DFT results

At the GGA-PBE level, Bi substituting for Zr in HfZrSnS6 in P3m1 (1 in 4) (remark: doubtful) shows a M_tot per cell of 0.247 Bohr magnetons and a maximum local spin moment of 0.031 Bohr magnetons.
According to vdW-DF-cx, the (11-20) facet of InGaTe2 in R-3m, rhombohedral (8.5 Å thick) has a surface energy of 0.38 J/m^2.
At the GGA-PBEsol level, a neutral Se monovacancy (V_Se) in a sheet of NbSSe (36-atom host supercell, chemical potentials taken from the elemental phases) shows a ΔEf of 1.55 eV.
According to GGA-PBE, SiSn in F-43m has a volume per atom of 28.0 A^3/atom.